First-principles data

Crystal  Symmetry  System  Functional  Calculated maximum gap around the Fermi energy [eV]  Calculated ε(lowest unoccupied) − ε(highest occupied) [eV]  observed
ScAlN2  Pmc21  -  GGA-PBEsol  1.499  1.499  -
AgAlSe2O8  C2/m  indium atom occupying an aluminum lattice site (In(Al)), sublattice concentration 1/4  GGA-PBEsol  1.172  1.172  -
ordered In0.5Ga0.5Sb  Pmc2_1  aluminum atom occupying an indium lattice site (Al(In)), sublattice concentration 1/8  HSE  0.481  0.481  undoped In0.5Ga0.5Sb (alloy, F-43m): band gap 0.43 eV
GeSi3C3Sn  C2  boron atom occupying a carbon lattice site (B(C)) (site 4 of 4), sublattice concentration 1/12  HSE  0.673  0.000  -